{"compound": "Ge(100)-(2×1) with two H per dimer, one on each dimer atom", "system": "reaction Ge-H* + MoO2Cl2 → Ge-Cl* + MoHO2Cl, 1.28 nm² of surface per supercell", "method": "r2SCAN+rVV10", "dTS(Ge–Cl) of the bond formed in the reaction [angstrom]": 2.56, "dTS(Mo–H) of the bond formed in the reaction [angstrom]": 1.80, "dTS(Ge–H) of the bond cleaved in the reaction [angstrom]": 1.93, "dTS(Mo–Cl) of the bond cleaved in the reaction [angstrom]": 2.49, "lower limit on the imaginary-mode wavenumber at the TS [1/cm]": 87, "ΔE_ZPE of the transition state with respect to the isolated reactants [eV]": -0.01}
{"compound": "alpha-cristobalite SiO2(101) with 4.9 surface NH2 sites/nm²", "system": "reaction Mo(CO)6 → Mo(CO)5* + CO, lateral cell area 1.63 nm², under 10 Pa of gas", "method": "transition-state theory on r2SCAN+rVV10", "remark": "this method missed its lab check on sticking probabilities; the slab has a lower form; the surface is metastable, as it has a lower form", "Arrhenius activation energy referenced to the adsorbed state at 250 °C [eV]": 1.10, "base-10 logarithm of the Arrhenius A factor for reaction from the adsorbed precursor state in s⁻¹ at 250 °C": 12.7, "log10 of the forward rate constant from the adsorbed state (s⁻¹) at 250 °C": 2.1, "log10 of the back-reaction rate constant in s⁻¹ at 250 °C": 6.1, "log10 of the reactive sticking probability at 250 °C": -10.6}
{"compound": "pristine Mo(110)", "system": "reaction CH3O3S* + H2 → MeSO3H + H* at a full inhibitor layer of methanesulfonic acid (bound by MeSO3H → CH3SO3* + ½ H2; 5.9 per nm²), 1.54 nm² of surface per supercell", "method": "rev-vdW-DF2//r2SCAN+rVV10", "remark": "r2SCAN+rVV10 missed its lab check on layers' densities and losses; a higher saddle may lie on the way; an unconfirmed saddle", "energy barrier with respect to the adsorbed state [eV]": 1.11, "ΔETS (vs. separated reactants) [eV]": 0.87, "max ΔE‡ from a minimum on the path [eV]": 1.29}
{"compound": "bare NiSi(010), in the setting Pnma, whose b is the shortest axis", "system": "reaction Ru(EtCp)2 → C14H17Ru* + H* (by C-H scission; Ru(EtCp)2 = bis(ethylcyclopentadienyl)ruthenium) at a full inhibitor layer of butanethiol (bound by BuSH → C4H9S* + H*; 4.4 per nm²), 1.13 nm² cell", "method": "rev-vdW-DF2//r2SCAN+rVV10", "remark": "not checked against measurements; a surface atom is drawn up, over an unknown barrier; from a constrained structure, not a true saddle; the slab has a lower form", "ΔETS (vs. separated reactants) [eV]": 3.47, "energy barrier with respect to the adsorbed state [eV]": 4.17, "ΔETS = ETS(with inhibitor) − ETS(without inhibitor), best site on each surface [eV]": 4.50}
{"compound": "a-HfO2 slab with 6.7 surface OH per nm²", "system": "tris(methylcyclopentadienyl)yttrium adsorbed, 1.19 nm² of surface per supercell", "method": "rev-vdW-DF2//r2SCAN+rVV10", "remark": "not checked against measurements; crowded by its periodic images; one patch of a glass that a learned potential made", "ΔE_ads for the molecularly adsorbed state (negative = stable) [eV]": -1.33}
{"compound": "bare W(110)", "system": "tetrakis(dimethylamido)molybdenum adsorbed on a full inhibitor layer of butanethiol (bound by BuSH → C4H9S* + ½ H2; 6.1 per nm²), 1.48 nm² cell", "method": "optB88-vdW//r2SCAN+rVV10", "remark": "not checked against measurements", "ΔE_ads for the molecularly adsorbed state (negative = stable) [eV]": -0.62}
{"compound": "TiN(111), with a full layer of O in the places of the next N, and H on one O in three, carrying the product of O-H* + Ru(tmm)(CO)3 → O-Ru(CO)3(tmm·H)*", "system": "reaction Ru(CO)3(tmm·H)* + H2 → RuH(CO)3(tmm·H)* + H* (with that H on an atom that held the fragment), lateral cell area 0.93 nm², under 10 Pa of gas", "method": "transition-state theory on r2SCAN+rVV10", "remark": "not checked against measurements; from a constrained structure, not a true saddle; the precursor's own reaction is doubtful; the reference surface relaxed to a lower form; with estimated vibrations", "log10 of the forward rate constant from the adsorbed state (s⁻¹) at 250 °C": 6.7}
{"compound": "amorphous MoO3 with 4.1 OH/nm² (model of the native oxide on Mo)", "system": "reaction Hf(MeCp)2Me2 → HfC13H17* + CH3* (Hf(MeCp)2Me2 = dimethylbis(methylcyclopentadienyl)hafnium), lateral cell area 1.46 nm², under 10 Pa of gas", "method": "transition-state theory on r2SCAN+rVV10", "remark": "this method missed its lab check on sticking probabilities; a higher saddle may lie on the way; a spin crossing wasn't calculated; its electronic state is in doubt; one patch of a glass that a learned potential made; the path was followed in a higher electronic state; with estimated vibrations", "base-10 logarithm of the Arrhenius A factor for reaction from the adsorbed precursor state in s⁻¹ at 250 °C": 12.0, "log10 of the forward rate constant from the adsorbed state (s⁻¹) at 250 °C": 4.6}
{"compound": "bare Ru(0001)", "system": "reaction Al(iBu)3 → C12H26Al* + H* (by C-H scission; Al(iBu)3 = triisobutylaluminium) at a full inhibitor layer of butanethiol (bound by BuSH → C4H9S* + ½ H2; 5.7 per nm²), 1.57 nm² cell, gas at 10 Pa", "method": "transition-state theory on rev-vdW-DF2//r2SCAN+rVV10", "remark": "not checked against measurements; from a constrained structure, not a true saddle; the inhibitors move aside, over an unknown barrier; with estimated vibrations", "Arrhenius activation energy referenced to the adsorbed state at 250 °C [eV]": 3.66, "log10 of the forward rate constant from the adsorbed state (s⁻¹) at 250 °C": -22.3, "log10 of the reactive sticking probability at 250 °C": -36.9}
{"compound": "pristine Cu(111)", "system": "reaction CoCp(CO)2 → Co(C5H5)(CO)* + CO* (CoCp(CO)2 = dicarbonyl(cyclopentadienyl)cobalt) at a full inhibitor layer of aniline (bound by aniline → C6H6N* + ½ H2; 5.4 per nm²), less one molecule per cell,, 1.48 nm² of surface per supercell", "method": "optB88-vdW//r2SCAN+rVV10", "remark": "not checked against measurements; the top may be a constrained point on the way into the layer", "ΔETS (vs. separated reactants) [eV]": 2.19, "ΔETS = ETS(with inhibitor) − ETS(without inhibitor), best site on each surface [eV]": 2.82}
{"compound": "amorphous Al2O3 with an OH density of 7.2 per nm², holding the product of O-H* + MoO2Br2 → O-MoO2Br* + HBr", "system": "H2 adsorbed, 1.11 nm² of surface per supercell", "method": "transition-state theory on optB88-vdW//r2SCAN+rVV10", "remark": "not checked against measurements; one patch of a glass that a learned potential made; the slab has a lower form", "activation energy of non-dissociative desorption at 250 °C (Arrhenius) [eV]": 0.04, "150 °C rate constant for desorption as the intact molecule, as log10(k/s⁻¹)": 12.7, "250 °C rate constant for desorption as the intact molecule, as log10(k/s⁻¹)": 12.8, "350 °C rate constant for desorption as the intact molecule, as log10(k/s⁻¹)": 12.8, "450 °C rate constant for desorption as the intact molecule, as log10(k/s⁻¹)": 12.8}
{"compound": "a-Si3N4 slab terminated by NH2 (4.3 nm⁻²) and NH (4.3 nm⁻²)", "system": "Mo(C6H6)2 adsorbed on a full inhibitor layer of acetylacetone (enol) (bound by Hacac + NH2* → C5H7O2* + NH3; 3.4 per nm²), lateral cell area 1.16 nm², under 10 Pa of gas", "method": "transition-state theory on HSE06-D3(BJ)//r2SCAN+rVV10", "remark": "not checked against measurements; a structure isn't fully relaxed; one patch of a glass that a learned potential made; the slab has a lower form; with estimated vibrations", "lg θeq for molecular adsorption at 250 °C, with no reactions considered": -7.3}
{"compound": "wurtzite-type CoO(0001) surface with a bridging OH coverage of 5.7 nm⁻² (model of the native oxide of Co)", "system": "reaction Hf(NO3)4 → Hf(NO3)3* + NO3*, 1.40 nm² of surface per supercell", "method": "r2SCAN+rVV10", "remark": "not checked against measurements", "reaction energy with the products still adsorbed, referenced to the separated reactants [eV]": -3.25}
{"compound": "bare C54-TiSi2(001) slab", "system": "reaction RuCpEt(CO)2 → C9H9O2Ru* + H* (by C-H scission; RuCpEt(CO)2 = dicarbonyl(cyclopentadienyl)(ethyl)ruthenium), lateral cell area 1.57 nm², under 10 Pa of gas", "method": "transition-state theory on rev-vdW-DF2//r2SCAN+rVV10", "remark": "this method missed its lab check on sticking probabilities; a bond of the adsorbed molecule is much longer than in the gas; includes a rearrangement of the surface; the slab has a lower form", "log10 of the forward rate constant from the adsorbed state (s⁻¹) at 250 °C": 7.1}
{"compound": "a-TiO2 (4.1 OH nm⁻²) holding the O-Ru(C5H5)(CO)2* left by the reaction of dicarbonyl(cyclopentadienyl)ethylruthenium with O-H*, which releases C2H6", "system": "reaction Ru(C5H5)(CO)2* + H2 → RuH(CO)2* + CpH, 1.46 nm² of surface per supercell", "method": "r2SCAN+rVV10", "remark": "one patch of a glass that a learned potential made", "q_Bader of the reacting Ru atom at the transition state [e]": 1.07}
{"compound": "amorphous RuO2 film on Ru(0001) bearing 3.8 OH/nm² (model of the native oxide on Ru)", "system": "reaction [C4H9S]* + Hf(NMe2)4 → NMe2* + [C4H9S]Hf(NMe2)3 (Hf(NMe2)4 = tetrakis(dimethylamido)hafnium) at a full inhibitor layer of butanethiol (bound by BuSH + OH* → C4H9S* + H2O; 3.8 per nm²), lateral cell area 1.57 nm², under 10 Pa of gas", "method": "transition-state theory on r2SCAN+rVV10", "remark": "not checked against measurements; from a constrained structure, not a true saddle; its electronic state is in doubt; one patch of a glass that a learned potential made; the separated products may be too high; with estimated vibrations", "log₁₀ of the net reaction rate per surface site (s⁻¹) at 150 °C, side reactions ignored": -13.7, "log₁₀ of the net reaction rate per surface site (s⁻¹) at 250 °C, side reactions ignored": -12.1, "log₁₀ of the net reaction rate per surface site (s⁻¹) at 350 °C, side reactions ignored": -11.0}
{"compound": "distorted cubic TaN(100), bare", "system": "reaction [C2H3O2]* + HfCl4 → Cl* + [C2H3O2]HfCl3* at a full inhibitor layer of acetic acid (bound by AcOH → C2H3O2* + ½ H2; 5.2 per nm²), lateral cell area 1.54 nm², under 10 Pa of gas", "method": "transition-state theory on r2SCAN+rVV10", "remark": "not checked against measurements; in the adsorbed product the ligand only bridges to the surface; the ideal slab's distortion is peculiar to this cell; with estimated vibrations", "log10 of the back-reaction rate constant in s⁻¹ at 250 °C": -1.6}
{"compound": "a-Ta2O5 (4.7 OH nm⁻²) holding the O-Ru(C5H5)(CO)2* left by the reaction of dicarbonyl(cyclopentadienyl)ethylruthenium with O-H*, which releases C2H6", "system": "reaction Ru(C5H5)(CO)2* + H2 → RuH(CO)2* + CpH, 1.27 nm² of surface per supercell", "method": "rev-vdW-DF2//r2SCAN+rVV10", "remark": "not checked against measurements; a higher saddle may lie on the way; one patch of a glass that a learned potential made; the slab has a lower form", "energy barrier with respect to the adsorbed state [eV]": 1.29, "ΔETS (vs. separated reactants) [eV]": 1.22}
{"compound": "H/Co(0001) (θ = 1 ML, fcc hollows)", "system": "reaction Ru(EtCp)2 → Ru(EtCp)* + EtCp* (Ru(EtCp)2 = bis(ethylcyclopentadienyl)ruthenium), 0.84 nm² of surface per supercell", "method": "rev-vdW-DF2//r2SCAN+rVV10", "remark": "r2SCAN+rVV10 missed its lab check on barriers; a higher saddle may lie on the way; an unconfirmed saddle; crowded by its periodic images", "energy barrier with respect to the adsorbed state [eV]": 2.29}
{"compound": "GaN(0001), with OH on three in four of the top Ga atoms and H2O on the rest", "system": "reaction MoCl5 → MoCl5* (in which the surface's O-H bond parts), 1.05 nm² cell, gas at 10 Pa", "method": "transition-state theory on r2SCAN+rVV10", "remark": "this method missed its lab check on sticking probabilities; a lower, reacted state exists; from a constrained structure, not a true saddle; includes a surface proton's move; the polar slab has an unscreened field; the product can fall back, so it assumes a further step that takes 1 s; the slab has a lower form; with estimated vibrations", "log₁₀ of the net reaction rate per surface site (s⁻¹) at 150 °C, side reactions ignored": -5.0, "log₁₀ of the net reaction rate per surface site (s⁻¹) at 250 °C, side reactions ignored": -4.1, "log₁₀ of the net reaction rate per surface site (s⁻¹) at 350 °C, side reactions ignored": -4.0, "log₁₀ of the net reaction rate per surface site (s⁻¹) at 450 °C, side reactions ignored": -5.5}